Computed values

Q: What does r2SCAN + SOC give for Bi2TeSI2 [Pm, monoclinic]?
A: The magnitude of the valence-band spin splitting is 160 meV, the spin-splitting parameter α of the valence band is 1.2 eV Å, the conduction-band spin splitting is 30 meV and the linear spin-splitting coefficient of the conduction band is 0.99 eV Å.

Q: What does r2SCAN + SOC give for HgGaAlTe2Se2 [C2, monoclinic]?
A: The magnitude of the valence-band spin splitting is 10 meV, the spin-splitting parameter α of the valence band is 0.42 eV Å, the conduction-band spin splitting is 7 meV and the linear spin-splitting coefficient of the conduction band is 0.29 eV Å.

Task: estimate the r2SCAN + SOC result for the cesium gold mercury chloride Cs2AuHgCl [P4/nmm, tetragonal].
Answer: magnitude of the valence-band spin splitting 0.00 meV, spin-splitting parameter α of the valence band 0.00 eV Å, conduction-band spin splitting 0.00 meV and linear spin-splitting coefficient of the conduction band 0.00 eV Å

Q: What does r2SCAN + SOC give for TaO2F [Cc, monoclinic]?
A: The magnitude of the valence-band spin splitting is 8 meV, the conduction-band split-off energy is 0.46 eV, the conduction-band spin splitting is 6 meV and the linear spin-splitting coefficient of the conduction band is 0.20 eV Å.

Q: What does r2SCAN + SOC give for C8H10FN3O5 [P2_1, monoclinic]?
A: The magnitude of the valence-band spin splitting is 0.00 meV and the conduction-band spin splitting is 0.00 meV.

Q: What does r2SCAN + SOC give for LaTeCl [Pnma]?
A: The magnitude of the valence-band spin splitting is 0.00 meV, the spin-splitting parameter α of the valence band is 0.00 eV Å, the conduction-band spin splitting is 0.00 meV and the linear spin-splitting coefficient of the conduction band is 0.00 eV Å.

Q: What does r2SCAN + SOC give for Rb5NbS4F2 [Amm2, orthorhombic]?
A: The magnitude of the valence-band spin splitting is 0.00 meV and the conduction-band spin splitting is 0.00 meV.

Q: What does r2SCAN + SOC give for the yttrium molybdenum nitride YMoN3 [Cmcm, orthorhombic]?
A: The magnitude of the valence-band spin splitting is 0.00 meV, the spin-splitting parameter α of the valence band is 0.00 eV Å, the conduction-band spin splitting is 0.00 meV and the linear spin-splitting coefficient of the conduction band is 0.00 eV Å.